At the DFT (PBEsol) level, PbB2SnO6 [R-3, no. 148] shows a static permittivity of 14.7. At the DFT (PBEsol) level, Cs3Cl2Br [P-3m1] shows a static permittivity of 5.9.